Computed values

Compound; Symmetry; System; Theory; Remark; Total net spin on nitrogen atoms [electrons]; Total net spin on oxygen atoms [electrons]; Total net spin on phosphorus atoms [electrons]; Total net spin on silicon atoms [electrons]
beta-Si3N4; P63/m; O on N's site next to P on Si's site, charge +1, spin 1/2, on the N site with 3 Si at a mean 1.73 Å, about Cs symmetry; hybrid DFT (HSE06); this charge is never the stable one; 0.44; 0.00; 0.54; 0.03